Na3TaSe3S in #8 by PET-OMAD-S (machine-learned potential) -> formation enthalpy -0.9 eV atom⁻¹